* magnesium mercury zinc telluride (Mg$_{2}$HgZn$_{2}$Te$_{5}$) in I$\bar{4}$m2: PET-MAD-S 1.6 (machine-learned potential) V/N 31.9 Å^3/atom